K₅AuO₂Se (P4/mmm) by r2SCAN meta-GGA -> compression modulus 27 GPa
Al₂SSe₂ (P3̄m1) by r²SCAN+rVV10 -> elastic stiffness c33 40.42 GPa, elastic stiffness c44 7.53 GPa, Poisson's ratio νH in the Hill approximation 0.302
Fe₅Si₇ (I4mm), -2% biaxial strain in the (001) plane by GGA-PBEsol -> magnetic moment per atom 0.17 μB/atom
BiVH₆ (R3̄) by r2SCAN meta-GGA (remark: doubtful) -> volume per atom 11.3 Å^3/atom
B20 CrGe, -3% biaxial strain in the (001) plane, other dimensions held by GGA-PBEsol -> average nearest-neighbour interatomic distance 2.337 Å, distance from germanium to the closest atom in its first coordination shell 2.337 Å, first-shell Ge bond distance (max.) 2.893 Å
Pt2CoAl4 (P4/mmm) by DFT-LDA -> formation enthalpy -0.85 eV atom⁻¹
HfSn₃TeS₇ (Pm) by MS-PBEl -> average DOS within approximately ±0.4 eV of the Fermi level 0.109 states/eV per atom
Na₂MnF₄ (Fmmm) by DFT-LDA -> magnetic moment per atom 0.00 μB/atom
CH₄As₂Te (P2₁/c) by rVV10 -> conduction-band effective mass 0.96 m_e
ZrTeS2 (Pm), +3% biaxial strain in the (001) plane by HSE12s -> calculated minimum direct band gap 1.060 eV
ZrS (P4/nmm), +1% uniaxial strain along [100] by HSE06 hybrid DFT -> average DOS within approximately ±0.2 eV of the Fermi level 0.477 states/eV per atom, Fermi-surface average of vF 6.138 10⁵ m/s
LaRhGa₄Si₂ (P4/mmm) by PBEsol+DMFT -> max. long-lived d moment (PM state) 0.000 μB, maximum instantaneous local moment of a d shell 1.136 μB, quasiparticle mass renormalization 1.008